Simulation summary

Within DFT-LDA, Sc2S2Te (space group Immm) is found to have a theoretical VBM–CBM gap of 0.71 eV.

Within hybrid DFT (HSE06), LaCuO3 (space group Ama2) is found to have a theoretical VBM–CBM gap of 2.48 eV.

Within DFT (PBEsol), ScBi5Ga2O2 (space group I4/mmm) is found to have a theoretical VBM–CBM gap of 0.00 eV.

ScGaN2 (space group P-3m1) was studied in hybrid DFT (HSE06), where its theoretical VBM–CBM gap equals 1.59 eV.

Within DFT-LDA, CaZr2SeO8 (space group Cmmm) (constrained to the CaZr2TeO8 lattice) is found to have a theoretical VBM–CBM gap of 0.81 eV.

Within hybrid DFT (HSE06), ZnGa2SnN4 (space group Pmm2) is found to have a theoretical VBM–CBM gap of 1.07 eV.

CdBr3 (space group C2) was studied in hybrid DFT (HSE06), where its theoretical VBM–CBM gap equals 3.59 eV.

Within LAK, Cd2Al2O5 (space group R3m) is found to have a theoretical VBM–CBM gap of 0.94 eV.

GaAl4As5 (space group I-4) was studied in revTPSS, where its theoretical VBM–CBM gap equals 1.45 eV.

Within DFT (r2SCAN), Mg4Zn3Ga (space group P4/mmm) is found to have a theoretical VBM–CBM gap of 0.00 eV.

Within mBJ, Sn2SeS3 (space group R-3m) (ε_biax = +1.2% in the (0001) plane) is found to have a theoretical VBM–CBM gap of 1.53 eV.

Within r2SCAN-L, MoAl (space group Cmcm) is found to have a theoretical VBM–CBM gap of 0.00 eV.